Simulation summary

CrCoPt2 (P4/mmm), +4.5% biaxial strain in the (001) plane; MACE-MPA-0 (machine-learned potential); energy relative to the unstrained cell: 47.81 meV/atom; mean in-plane stress, positive in tension: 10.60 GPa
Mg3Nb2O8 (#12), uniaxial [100] strain of -3%, laterally clamped; MACE-MPA-0+D3(BJ) (machine-learned potential); energy relative to the unstrained cell: 7.198 meV/atom; uniaxial stress, positive in tension: -6.410 GPa
Al8N2P4SbAs (Fmm2), +1.5% uniaxial strain along [001]; r2SCAN; energy relative to the unstrained cell: 1.057 meV/atom; uniaxial stress, positive in tension: 1.260 GPa
CsKIn2F6 (R3), +2.4% biaxial strain in the (10-10) plane; PBEsol; energy relative to the unstrained cell: 0.740 meV/atom; mean in-plane stress, positive in tension: 0.738 GPa